Computed values

Sn2Si2S2Te3Se3, sheet; GGA-PBE (remark: doubtful: it includes the strain energy of another functional's geometry); E$_{mix}$ (reference: SnSiSSe$_3$ and SnSiSTe$_3$ sheets of the same type): 8.361 meV per atom